First-principles data

formula  space group  case  functional  remark  result
Cu_2 cluster on the clean TaC(100) surface  -  energetically best arrangement flat on the substrate  r²SCAN+rVV10  -  shortest Cu-Cu internuclear distance in the cluster 2.31 angstrom; closest contact with a surface C atom 1.90 angstrom; q_B(cluster) -0.10 e; cluster net spin magnetic moment from Hirshfeld analysis 0.0 μB; adhesion energy from a single-point free-cluster reference at the supported geometry (positive if bound) 4.05 eV
alpha-quartz silicon dioxide  P3_221  carbon in an interstitial position (C_i), total spin moment of 1 μB in the +1 charge state and 0 μB in the 0 charge state  DD-r²SCAN  one charge is never the lowest (negative U); the same atoms are lower as another defect  offset ΔQ of the potential energy curve minima for charge states +1 and 0 1.62 amu^½ Å; maximum displacement of any atom between the q = +1 and q = 0 geometries 0.12 angstrom
gas-phase reaction Al(CH3CH(CH2)CH3)2F → AlH(CH3CH(CH2)CH3)F + CH3C(CH2)CH3  -  -  ωB97M-V//PBE0-D3(BJ)  this method missed its lab check on main-group barriers  activation enthalpy ΔH‡ at 298 K, one step 117.6 kJ mol⁻¹
amorphous In-Ga-Zn oxide (In:Ga:Zn = 4:1:1)  -  O atom (bonded to 3 In and 1 Zn; 3.55 Å from the defect) at an O vacancy (charge +2; the missing O was bonded to 2 In and 2 Ga; nearest metals Ga at 2.2 Å, In at 2.3 Å, In at 2.5 Å, Ga at 2.8 Å and Zn at 3.3 Å)  LAK on r²SCAN geometries  such values missed their lab check; a learned potential made the glass; includes a lasting rearrangement of the glass  ¹⁷O C_Q 2.92 MHz
elementary step CH3CHNHCH3* + * → CH3CNHCH3* + H* on Ru(0001)  -  -  harmonic transition-state theory on rev-vdW-DF2  this method missed its lab check on barriers  log10 of the forward rate constant in s⁻¹ at 200 °C 10.9; log10 of the forward rate constant in s⁻¹ at 300 °C 11.3; log10 of the forward rate constant in s⁻¹ at 400 °C 11.6; log10 of the reverse rate constant in s⁻¹ at 300 °C, per site at unit coverages 7.7
transition state of the gas-phase silylation IrCp(CO)2 + SiH4 → Ir(SiH3)(CO)2 + CpH  -  singlet pathway, elementary step 2 of 2  ωB97X-D3(BJ)  -  length of the Ir–C bond that is cleaved in the reaction 2.11 angstrom; Mayer bond order of the Ir–C bond broken in the reaction 1.27; length of the H–Si bond that is cleaved in the reaction 2.80 angstrom; Mayer bond order of the H–Si bond broken in the reaction 0.03; Ir–Si distance (bond formed in the reaction) 2.37 angstrom; Mayer bond order (MBO) of the Ir–Si bond created during the reaction 0.88
Ni(CH2CHCH)(a) → Ni(a) + CH2CHCH(a) on the (111) face of NiSi exposing both Ni and Si  -  -  harmonic transition-state theory on r²SCAN+rVV10//rev-vdW-DF2  the same calculation in rev-vdW-DF2 missed its lab check on barriers; the saddle has no imaginary mode on a rigid slab  log10 of the forward rate constant in s⁻¹ at 200 °C 6.4; log10 of the forward rate constant in s⁻¹ at 300 °C 7.5; log10 of the forward rate constant in s⁻¹ at 400 °C 8.3; log10 of the reverse rate constant in s⁻¹ at 300 °C, per site at unit coverages 6.6
third transition state in the aqueous cleavage of the Si-Ge bond of SiF3-GeH3 (a cluster model of SiGe) by F⁻  -  3 further explicit waters, etchant at 1 mol/L, associative path; at this point: Si-Ge breaks  ωB97M-V/SMD//B3LYP-D4  -  Wiberg bond index of the Si–Ge bond to the leaving group 0.08; intrinsic atomic orbital (IAO) charge on the Si center 2.05 e; IAO-derived partial atomic charge on the Ge being displaced -0.38 e
F-43m SiGe containing 7.3×10²⁰ cm⁻³ of Ga_Ge defects (3.12% of Ge sites)  -  long-range-ordered alloy, regularly spaced neutral dopants, constrained to the pristine r2SCAN cell, no SO coupling  LAK on r²SCAN geometries  not checked against measurements  ΔE_V on doping (host-core aligned) 0.110 eV; unfolded spectral weight of the valence band maximum 97 %; proportion of the VBM wavefunction residing on Ga 3.7 %; energy shift of the bottom of the conduction band on doping, with the cores of the host atoms lined up 0.058 eV; unfolded spectral weight of the conduction band minimum 99 %; Ga character at the bottom of the conduction band 0.9 %
boron nitride (BN)  F-43m  oxygen-on-nitrogen substitution (ON), charge 0, spin 1/2, about Td symmetry, nucleus: N with 4 B at 1.56 to 1.57 Å, 2.98 Å from the atom with the most spin, mean of 6 alike  r²SCAN on HSE06 geometries  this charge is never the stable one; may not be the lowest state of this charge; not fully relaxed; the cell is far too small for this state; in a test radical the isotropic part was over 25% off the all-electron value  ¹⁴N isotropic hyperfine coupling constant 14.0 MHz; dipolar hyperfine coupling T of ¹⁴N (A∥ = A_iso + 2T) -0.02 MHz
(10-10) surface of AlN with one NH2 group bonded to each outermost aluminum and one hydrogen atom to each outermost nitrogen  -  band of the rock of NH2 bonded to Al (2 modes per cell) at the reacting site before the step N-H* + SiMe3(NMe2) → N-SiMe3* + HNMe2, cell area 0.9 nm²  r²SCAN+rVV10  less sure, as it couples to atoms that were held  band composition (share of the assigned motion) 77 %
HBr-treated ZnO(10-10) (wurtzite, bare before treatment, 0.7 molecules adsorbed per nm²)  -  reaction HBr(g) → HBr(surface, split or whole), 1.34 nm² surface cell  r²SCAN+rVV10  not checked against measurements  mean ΔE_rxn from zero up to this coverage -2.43 eV
monoclinic zirconium oxide  P2_1/c  tellurium-on-oxygen substitution (TeO), on O bonded to 3 Zr at 2.09 Å on average, magnetization 1 μB per cell at charge +1 and 0 μB per cell at charge 0  HISS  it has rearranged away from the named sites; one charge is never the lowest (negative U); this method missed its lab check  ε(+/0) − E_v 3.16 eV; E_c − ε(+/0) 2.98 eV
stack of MoS2, WS2 and WS2 (bottom to top) in AbA BaB CbC stacking  -  atomic planes listed from the bottom, A/B/C for anions, layers strained to share one in-plane unit cell  optB86b-vdW  not checked against measurements  calculated energy gap 1.10 eV
aluminum arsenide (AlAs)  F-43m  substitutional N on the As site at the (111) intrinsic stacking fault, q = 0  PBEsol on r²SCAN geometries  not checked against measurements  segregation energy at the site closest to the fault plane (negative = bound) -0.007 eV; minimum segregation energy among sites near the fault, negative if attractive -0.016 eV
CHCHCHC* ⟶ CHCHCH* + C* dissociation on the Si-terminated (111) facet of TiSi2 (C54 phase)  -  -  optB88-vdW//rev-vdW-DF2  the same calculation in rev-vdW-DF2 missed its lab check; the surface itself rearranges; the saddle has no imaginary mode on a rigid slab; the barrier may be too low, as DFT didn't follow the whole path  activation energy (E_a) relative to the adsorbed reactant state 1.29 eV